First-principles data

polar orthorhombic (space group No. 29) Hf<sub>0.5</sub>Zr<sub>0.5</sub>O<sub>2</sub> with Mg on 3.12% of cation sites, compensating V_O on 1.56% and uncompensated V_O on 3.12% of O sites (no applied stress, one SQS realization with cell contents Zr<sub>16</sub>Hf<sub>15</sub>MgO<sub>61</sub>) was studied in r2SCAN+rVV10 (remark: not checked against measurements), where its mean static permittivity (at fixed strain) equals 24.0, its mean optical permittivity equals 5.17, its static permittivity along the long axis a (at fixed strain) equals 20.5, its static permittivity along b (at fixed strain) equals 25.3 and its static permittivity along the polar axis c (at fixed strain) equals 26.0.
Within r2SCAN+rVV10, monoclinic (P21/c) ZrO2 with N on 3.12% of the anion sites and F on 3.12% of the anion sites (Zr<sub>32</sub>O<sub>60</sub>N<sub>2</sub>F<sub>2</sub> supercell, cell shape and volume relaxed to zero stress) is found to have a mean static permittivity (at fixed strain) of 19.5, a lowest principal static permittivity (at fixed strain) of 16.3, a middle principal static permittivity (at fixed strain) of 20.7 and a highest principal static permittivity (at fixed strain) of 21.5.
Within PBEsol, terbium-doped ZrO<sub>2</sub>, monoclinic P21/c polymorph, 6.25% cation-site substitution, 1.56% of O sites vacant as compensation (no applied stress, one SQS realization with cell contents Zr<sub>30</sub>Tb<sub>2</sub>O<sub>63</sub>) is found to have a mean static permittivity (at fixed strain) of 20.3, a lowest principal static permittivity (at fixed strain) of 17.1, a middle principal static permittivity (at fixed strain) of 20.9 and a highest principal static permittivity (at fixed strain) of 22.8.
Within LDA, P-doped monoclinic HfO<sub>2</sub> (P21/c) with 12.5% of cation sites doped and charge-compensating cation vacancies on 3.12% of cation sites (no applied stress, one SQS realization with cell contents Hf<sub>27</sub>P<sub>4</sub>O<sub>64</sub>) is found to have a mean static permittivity (at fixed strain) of 16.8, a lowest principal static permittivity (at fixed strain) of 14.6, a middle principal static permittivity (at fixed strain) of 16.5 and a highest principal static permittivity (at fixed strain) of 19.3.
Within LDA, CaTiO<sub>3</sub> (perovskite, 8 f.u. cell, 4 La in place of Ca, 4 Ga in place of Ti) (one quasi-random atomic arrangement, lattice vectors frozen at their stress-free values, symmetry P1, pseudo-cubic axes a, b, c from shortest to longest, one domain at 0 K) (remark: the same calculation in r2SCAN+rVV10 missed its lab check; the perovskite cell's tilts and polarity may come from its cation order; r2SCAN+rVV10 overestimates undoped CaTiO3's permittivity) is found to have a mean static permittivity of 52.2, a static permittivity along a of 53.1, a static permittivity along b of 64.6 and a static permittivity along c of 38.7.
Within PBEsol, N-doped m-Hf<sub>0.5</sub>Zr<sub>0.5</sub>O<sub>2</sub> (P21/c), 6.25% of anion sites substituted, with 3.12% compensating O vacancies (no applied stress, one SQS realization with cell contents Hf<sub>16</sub>Zr<sub>16</sub>O<sub>58</sub>N<sub>4</sub>) is found to have a mean static permittivity (at fixed strain) of 19.1, a lowest principal static permittivity (at fixed strain) of 16.6, a middle principal static permittivity (at fixed strain) of 20.1 and a highest principal static permittivity (at fixed strain) of 20.6.
Within LDA, barium-doped HfO<sub>2</sub>, monoclinic P21/c polymorph, 6.25% cation-site substitution, 3.12% of O sites vacant as compensation (no applied stress, one SQS realization with cell contents Hf<sub>30</sub>Ba<sub>2</sub>O<sub>62</sub>) is found to have a mean static permittivity (at fixed strain) of 18.3, a lowest principal static permittivity (at fixed strain) of 15.6, a middle principal static permittivity (at fixed strain) of 18.3 and a highest principal static permittivity (at fixed strain) of 20.9.
charge-compensated Ga-doped tetragonal Hf<sub>0.5</sub>Zr<sub>0.5</sub>O<sub>2</sub> (P42/nmc) with Ga on 6.25% of cation sites and vacancies on 1.56% of O sites (in-plane cell vectors of the polar phase's (001) plane scaled by -1% biaxial strain, own orientation of lowest energy, one special quasi-random Hf<sub>15</sub>Zr<sub>15</sub>Ga<sub>2</sub>O<sub>63</sub> cell) was studied in r2SCAN+rVV10 (remark: this method missed its lab check; linear only in small fields), where its mean static permittivity (at fixed strain) equals 45.4, its static permittivity normal to the film (at fixed strain, with its fourfold axis in the film's plane) equals 63.1, its lowest principal static permittivity (at fixed strain) equals 18.2, its middle principal static permittivity (at fixed strain) equals 54.9 and its highest principal static permittivity (at fixed strain) equals 63.2.
anatase TiO<sub>2</sub> co-doped with 1 Y and 1 Ta on Ti sites per 8 formula units (most stable ordering identified (P1), optimized at zero stress, undistorted anatase axes labeled so that a ≤ b, single-domain state at 0 K and fixed strain) was studied in PBEsol (remark: the same calculation in r2SCAN+rVV10 missed its lab check; the cell is polar, so this may be a frozen ferroelectric's response), where its mean static permittivity equals 47.0, its static permittivity along a equals 58.4, its static permittivity along b equals 58.4 and its static permittivity along c equals 24.0.
polar orthorhombic (Pca21) Hf0.5Zr0.5O2 with La on 18.8% of the cation sites and compensating vacancies on 4.69% of the O sites (stress-free, one quasi-random Hf13Zr13La6O61 cell) was studied in r2SCAN (remark: the polar phase is strongly distorted), where its mean static permittivity (at fixed strain) equals 26.5, its static permittivity along the long axis a (at fixed strain) equals 25.5, its static permittivity along b (at fixed strain) equals 25.7 and its static permittivity along the polar axis c (at fixed strain) equals 28.4.
Within LDA, the Ruddlesden-Popper phase Sr<sub>3</sub>Ti<sub>2</sub>O<sub>7</sub> (single-domain (001) film, +1% epitaxial strain, I4/mmm phase, parent Ruddlesden-Popper axes a ≤ b, T = 0 K, fixed strain) (remark: the same calculation in r2SCAN+rVV10 missed its lab check; functionals disagree on whether it's polar; its symmetry isn't settled) is found to have a mean static permittivity of 277, a static permittivity normal to the film of 25.0, a static permittivity along a of 402, a static permittivity along b of 402 and a static permittivity along c of 25.0.
Within r2SCAN, Hf<sub>0.25</sub>Zr<sub>0.75</sub>O<sub>2</sub> with the monoclinic P21/c structure and 3.12% cationic substitution by Ge (no applied stress, one SQS realization with cell contents Zr<sub>24</sub>Hf<sub>7</sub>GeO<sub>64</sub>) is found to have a mean static permittivity (at fixed strain) of 19.6, a lowest principal static permittivity (at fixed strain) of 16.4, a middle principal static permittivity (at fixed strain) of 20.2 and a highest principal static permittivity (at fixed strain) of 22.2.
Within LDA, SrTiO<sub>3</sub> (perovskite, 8 f.u. cell, 1 La in place of Sr, 1 Ga in place of Ti) (one quasi-random atomic arrangement, lattice vectors frozen at their stress-free values, symmetry P1, pseudo-cubic axes a, b, c from shortest to longest, one domain at 0 K) (remark: the same calculation in r2SCAN+rVV10 missed its lab check; functionals disagree on how polar it is; the cell is polar, so this may be a frozen ferroelectric's response; omits the quantum motion that keeps real SrTiO3 non-polar) is found to have a mean static permittivity of 211, a static permittivity along a of 171, a static permittivity along b of 261 and a static permittivity along c of 202.
Within r2SCAN+rVV10, charge-compensated Ni-doped tetragonal Hf<sub>0.5</sub>Zr<sub>0.5</sub>O<sub>2</sub> (P42/nmc) with Ni on 9.38% of cation sites and vacancies on 4.69% of O sites (no applied stress, one SQS realization with cell contents Zr<sub>15</sub>Hf<sub>14</sub>Ni<sub>3</sub>O<sub>61</sub>) (remark: this method missed its lab check; the tetragonal cell is distorted, and is tetragonal only on average) is found to have a mean static permittivity (at fixed strain) of 31.0, a lowest principal static permittivity (at fixed strain) of 20.2, a middle principal static permittivity (at fixed strain) of 30.8 and a highest principal static permittivity (at fixed strain) of 41.8.
P21/c monoclinic Hf<sub>0.5</sub>Zr<sub>0.5</sub>O<sub>2</sub> with 6.25% La and 6.25% Al cation-site substitution and 3.12% compensating O-site vacancies (no applied stress, one SQS realization with cell contents Hf<sub>14</sub>Zr<sub>14</sub>La<sub>2</sub>Al<sub>2</sub>O<sub>62</sub>) was studied in r2SCAN, where its mean static permittivity (at fixed strain) equals 20.9, its lowest principal static permittivity (at fixed strain) equals 18.2, its middle principal static permittivity (at fixed strain) equals 20.4 and its highest principal static permittivity (at fixed strain) equals 24.1.
Within LDA, strontium-doped Hf<sub>0.5</sub>Zr<sub>0.5</sub>O<sub>2</sub> in the polar Pca2_1 phase, Sr on 3.12% of cation sites with compensating V_O on 1.56% of O sites ((001)-oriented film at +3% biaxial strain, single Zr<sub>16</sub>Hf<sub>15</sub>SrO<sub>63</sub> special quasirandom structure) (remark: not checked against measurements) is found to have a mean static permittivity (at fixed strain) of 26.7, a static permittivity normal to the film (at fixed strain) of 27.2, a mean optical permittivity of 5.26, a static permittivity along the long axis a (at fixed strain) of 22.5, a static permittivity along b (at fixed strain) of 30.6 and a static permittivity along the polar axis c (at fixed strain) of 27.2.